Calculations on GaAlSe3 (space group R32) with LDA (remark: without LO-TO splitting) yield a highest Γ-point phonon frequency of 320 cm-1.
With MACE-MPA-0 (machine-learned potential), we obtain for NiHfSi4 (space group P2/c) an E_f of -0.3 eV atom⁻¹.
Calculations on Ta3Ti2HfN6 (space group Pmm2) (-1.5% strain applied along the [001] axis) with r²SCAN yield a DOS within ~0.4 eV of E_F of 0.385 states/eV per atom, an energy relative to the unstrained structure of 2.433 meV/atom and a tension-positive uniaxial stress of -5.096 GPa.
Calculations on Co3RuSi4 (space group R3) (+2% equibiaxial strain in (0001)) with LDA yield a DOS within ~0.2 eV of E_F of 0.736 states/eV per atom and a largest on-site spin moment of 0.001 μ_B.